According to r2SCAN+rVV10, TiO$_{2}$(112) (I4$_{1}$/amd)/CaTiO$_{3}$(010) has an ideal work of separation (W$_{sep}$) of 1.63 J m⁻², a minimum interfacial distance of 1.86 Å and an interface dipole Δ of 1.08 eV.
According to r2SCAN+rVV10, the SrSn(010) (Cmcm)/BaSnF₆(011̄2) (R3̄) interface, fit 2 has a minimum interfacial distance of 2.29 Å and an interface dipole Δ of -2.49 eV.
According to r2SCAN+rVV10 with HSE06 band edges, the ZnF$_{2}$(101)/monoclinic ZrO$_{2}$(110) interface has a valence band offset ΔE$_{v}$ (positive if lower in the substrate) of -1.63 eV and a conduction band offset ΔE$_{c}$ (positive if lower in the substrate) of -0.683 eV.
According to r2SCAN+rVV10 with HSE06 band edges, the SrS(100)/SrCN$_{2}$(01$\bar{1}$2) interface has a valence band offset ΔE$_{v}$ (positive if lower in the substrate) of 0.267 eV and a conduction band offset ΔE$_{c}$ (positive if lower in the substrate) of -0.725 eV.
According to HSE06 + SOC, the Ge/Ge$_{0.96875}$Sn$_{0.03125}$ heterojunction, coherently strained to (001)-oriented Si$_{0.1875}$Ge$_{0.8125}$ has a conduction band offset ΔE$_{c}$ (positive if lower in the first layer) of -0.0422 eV, a valence band offset ΔE$_{v}$ (positive if lower in the second layer) of -0.0696 eV, a calculated energy gap of the first layer of 0.710 eV and a calculated energy gap of the second layer of 0.598 eV.
According to r2SCAN+rVV10, BaO(100)/NaCl(100) has an ideal work of separation (W$_{sep}$) of 0.571 J m⁻², a minimum interfacial distance of 2.78 Å and an interface dipole Δ of -1.36 eV.
At the r2SCAN+rVV10 with HSE06 band edges level, V$_{8}$N(100)/rhombohedral GeTe(11$\bar{2}$0) (remark: this method failed a lab check: a barrier's change between two metals on one substrate) shows an n-type Schottky barrier of 0.523 eV.
According to r2SCAN+rVV10 with HSE06 band edges, the BaTe(100)/CsPbF$_{3}$(100) interface has a valence band offset ΔE$_{v}$ (positive if lower in the substrate) of 1.54 eV and a conduction band offset ΔE$_{c}$ (positive if lower in the substrate) of 0.823 eV.
At the r2SCAN with HSE06 band edges level, a Ba$_{3}$Ir gate electrode on a-ZrO$_{2}$ (remark: a learned potential made the glass; doubtful) shows a p-type Schottky barrier of 4.35 eV.
According to r2SCAN+rVV10, NiF$_{2}$(100)/TiO$_{2}$(101) (I4$_{1}$/amd) has an ideal work of separation (W$_{sep}$) of 0.846 J m⁻², a minimum interfacial distance of 1.91 Å and an interface dipole Δ of 0.439 eV.
At the r2SCAN+rVV10 level, LiF(100)/AlP(110), fit 2 shows an ideal work of separation (W$_{sep}$) of 0.471 J m⁻², a minimum interfacial distance of 1.81 Å and an interface dipole Δ of -2.63 eV.
According to r2SCAN+U, 3R-AlCuO$_{2}$ has a calculated smallest direct band-gap energy E$_{g}$,dir of 3.47 eV.
According to r2SCAN+rVV10, SrTiO$_{3}$(110)/SrCN$_{2}$(01$\bar{1}$2) has an ideal work of separation (W$_{sep}$) of 1.31 J m⁻², a minimum interfacial distance of 2.21 Å and an interface dipole Δ of 1.48 eV.
According to r2SCAN+rVV10 with HSE06 band edges, Fm-3m SrO(100) on Ia-3 In2O3(100) has a valence band offset ΔE$_{v}$ (positive if lower in the substrate) of 1.38 eV and a conduction band offset ΔE$_{c}$ (positive if lower in the substrate) of 3.55 eV.
According to HSE06 + SOC, the AlN/GaN heterojunction, coherently strained to (0001)-oriented GaN has a conduction band offset ΔE$_{c}$ (positive if lower in the first layer) of -1.37 eV, a calculated energy gap of the first layer of 5.08 eV and a calculated energy gap of the second layer of 3.22 eV. As measured, the interface of GaN with AlN has a conduction band offset of 2.05 eV (in size, (0001) face).
According to r2SCAN+rVV10, Th(100)/SrO(100), fit 2 has a minimum interfacial distance of 2.56 Å and an interface dipole Δ of 2.87 eV.